{"formula": "amorphous HfO2 film surface with an areal OH density of 6.7/nm²", "case": "reaction O-H* + SiH3Cl → O-SiH3* + HCl, 1.19 nm² supercell", "xc": "optB88-vdW//r2SCAN+rVV10", "remark": "not checked against measurements; one patch of a glass that a learned potential made", "annealed-surface reaction energy, separated reactants to separated products [eV]": -0.33}